1. (111) Ga₆FeY₂ surface in Fm3̄m, no. 225, film thickness 4.9 Å: PBEsol+DMFT maximum PM-phase persistent d-shell moment 1.650 Bohr magnetons, largest equal-time local magnetic moment of any d shell 2.202 Bohr magnetons
2. Cu₂NiPt in P4mm, no. 99: PBEsol+DMFT maximum PM-phase persistent d-shell moment 0.288 Bohr magnetons, largest equal-time local magnetic moment of any d shell 1.018 Bohr magnetons, quasiparticle mass enhancement factor m*/mb 1.556
3. Ni₂MgAsO₆ in R3, no. 146, neutral missing Ni atom (v_{Ni}) (site 2 of 2), 40-atom supercell: PBEsol+DMFT maximum PM-phase persistent d-shell moment 1.793 Bohr magnetons, largest equal-time local magnetic moment of any d shell 1.867 Bohr magnetons
4. α-Cr₂Ti, substitutional Li on the Ti site (Li_{Ti}), 1/8 substitution: PBEsol+DMFT maximum PM-phase persistent d-shell moment 0.177 Bohr magnetons, largest equal-time local magnetic moment of any d shell 2.006 Bohr magnetons
5. Ga₂PdRu in Fm3̄m, no. 225: PBEsol+DMFT maximum PM-phase persistent d-shell moment 0.108 Bohr magnetons, largest equal-time local magnetic moment of any d shell 1.439 Bohr magnetons
6. (010) ZnMnF₄ surface in P2₁/c, no. 14, film thickness 9.6 Å: PBEsol+DMFT (remark: not the ground state) maximum PM-phase persistent d-shell moment 4.922 Bohr magnetons, largest equal-time local magnetic moment of any d shell 4.929 Bohr magnetons
7. Ni₄PdPtFe₆ in P4mm, no. 99: PBEsol+DMFT maximum PM-phase persistent d-shell moment 2.458 Bohr magnetons, largest equal-time local magnetic moment of any d shell 2.717 Bohr magnetons
8. PdNi5 in P-62m: PBEsol+DMFT maximum PM-phase persistent d-shell moment 0.421 Bohr magnetons, largest equal-time local magnetic moment of any d shell 1.046 Bohr magnetons
9. RuNiSi in Pnma: PBEsol+DMFT maximum PM-phase persistent d-shell moment 0.171 Bohr magnetons, largest equal-time local magnetic moment of any d shell 1.469 Bohr magnetons, quasiparticle mass enhancement factor m*/mb 1.272
10. VHf₂Te₆ in C2/m, no. 12, two-dimensional structure, 2-layer stack: PBEsol+DMFT maximum PM-phase persistent d-shell moment 1.864 Bohr magnetons, largest equal-time local magnetic moment of any d shell 2.437 Bohr magnetons, quasiparticle mass enhancement factor m*/mb 2.658
11. Y3MnAl3Ge2 in P-62m, (10-10) surface, 17.9 Å film: PBEsol+DMFT (remark: not the ground state) maximum PM-phase persistent d-shell moment 2.624 Bohr magnetons, largest equal-time local magnetic moment of any d shell 2.988 Bohr magnetons
12. NbTi₃Cr₂N₆ in P3m1, no. 156, neutral O in an interstitial position (Oᵢ), 48-atom supercell: PBEsol+DMFT maximum PM-phase persistent d-shell moment 2.482 Bohr magnetons, largest equal-time local magnetic moment of any d shell 2.801 Bohr magnetons
13. NiCl₂ in P6₃mc, no. 186: PBEsol+DMFT maximum PM-phase persistent d-shell moment 1.871 Bohr magnetons, largest equal-time local magnetic moment of any d shell 1.905 Bohr magnetons
14. Ti₃CAs in Cmcm, no. 63: PBEsol+DMFT maximum PM-phase persistent d-shell moment 0.093 Bohr magnetons, largest equal-time local magnetic moment of any d shell 1.602 Bohr magnetons, quasiparticle mass enhancement factor m*/mb 1.142
15. (010) GaNiAg₂F₈ surface in Cmmm, no. 65, film thickness 11.1 Å: PBEsol+DMFT maximum PM-phase persistent d-shell moment 1.902 Bohr magnetons, largest equal-time local magnetic moment of any d shell 1.928 Bohr magnetons
16. MoZr₂Hf₂C₅ in R3m, no. 160, neutral missing Zr atom (v_{Zr}) (site 2 of 2), 30-atom supercell: PBEsol+DMFT maximum PM-phase persistent d-shell moment 0.130 Bohr magnetons, largest equal-time local magnetic moment of any d shell 1.740 Bohr magnetons
17. LaCo4B in P6/mmm: PBEsol+DMFT maximum PM-phase persistent d-shell moment 1.266 Bohr magnetons, largest equal-time local magnetic moment of any d shell 1.747 Bohr magnetons
18. RhIrLa₂P₂O₂ in P4̄m2, no. 115: PBEsol+DMFT maximum PM-phase persistent d-shell moment 0.153 Bohr magnetons, largest equal-time local magnetic moment of any d shell 1.198 Bohr magnetons
19. Fe5Al3 in Im-3m, neutral Fe vacancy (next to 8 Fe), 32-atom cell: PBEsol+DMFT maximum PM-phase persistent d-shell moment 2.308 Bohr magnetons, largest equal-time local magnetic moment of any d shell 2.614 Bohr magnetons
20. TiNb₂Ba₃O₉ in P3̄m1, no. 164, neutral missing Ba atom (v_{Ba}) (site 1 of 2), 30-atom supercell: PBEsol+DMFT maximum PM-phase persistent d-shell moment 0.151 Bohr magnetons, largest equal-time local magnetic moment of any d shell 1.403 Bohr magnetons
21. AlFeSi in I4mm, no. 107, neutral antisite Fe on the Al sublattice (Fe_{Al}), 27-atom supercell: PBEsol+DMFT maximum PM-phase persistent d-shell moment 1.660 Bohr magnetons, largest equal-time local magnetic moment of any d shell 2.117 Bohr magnetons
22. AgNi₃La₂Si₄ in P4̄m2, no. 115: PBEsol+DMFT maximum PM-phase persistent d-shell moment 0.120 Bohr magnetons, largest equal-time local magnetic moment of any d shell 1.014 Bohr magnetons
23. TiTa5 in P21/m: PBEsol+DMFT maximum PM-phase persistent d-shell moment 0.239 Bohr magnetons, largest equal-time local magnetic moment of any d shell 1.612 Bohr magnetons, quasiparticle mass enhancement factor m*/mb 1.049
24. hcp Co, Li at a substitutional site (Li_{Co}), 1/36 substitution: PBEsol+DMFT maximum PM-phase persistent d-shell moment 0.733 Bohr magnetons, largest equal-time local magnetic moment of any d shell 1.605 Bohr magnetons
25. SnMnCa₂Se₄ in P2/m, no. 10, neutral missing Mn atom (v_{Mn}), 32-atom supercell: PBEsol+DMFT maximum PM-phase persistent d-shell moment 4.836 Bohr magnetons, largest equal-time local magnetic moment of any d shell 4.852 Bohr magnetons
26. FeRuZrSc in F4̄3m, no. 216: PBEsol+DMFT maximum PM-phase persistent d-shell moment 0.445 Bohr magnetons, largest equal-time local magnetic moment of any d shell 1.745 Bohr magnetons
27. Ru₃Ti₂Y in P4/mmm, no. 123: PBEsol+DMFT maximum PM-phase persistent d-shell moment 0.034 Bohr magnetons, largest equal-time local magnetic moment of any d shell 1.546 Bohr magnetons, quasiparticle mass enhancement factor m*/mb 1.104
28. L21 AlCo₂Nb, substitutional Ir on the Co site (Ir_{Co}), 1/16 substitution: PBEsol+DMFT maximum PM-phase persistent d-shell moment 0.658 Bohr magnetons, largest equal-time local magnetic moment of any d shell 1.710 Bohr magnetons
29. PtAgCuAl3 in Pmm2, Mn substituting for Cu, 1 in 4: PBEsol+DMFT maximum PM-phase persistent d-shell moment 3.280 Bohr magnetons, largest equal-time local magnetic moment of any d shell 3.454 Bohr magnetons
30. AlIn₄Ti₅ in P4/mmm, no. 123: PBEsol+DMFT maximum PM-phase persistent d-shell moment 0.463 Bohr magnetons, largest equal-time local magnetic moment of any d shell 1.696 Bohr magnetons, quasiparticle mass enhancement factor m*/mb 1.419
31. V₃Ba₂O₉ in P2₁, no. 4, substitutional Ta on the vanadium site (Ta_{V}) (site 2 of 3), 1/6 substitution: PBEsol+DMFT maximum PM-phase persistent d-shell moment 1.003 Bohr magnetons, largest equal-time local magnetic moment of any d shell 1.586 Bohr magnetons
32. NbCs₂Cl₄I₂ in I4/mmm, no. 139: PBEsol+DMFT maximum PM-phase persistent d-shell moment 0.952 Bohr magnetons, largest equal-time local magnetic moment of any d shell 1.643 Bohr magnetons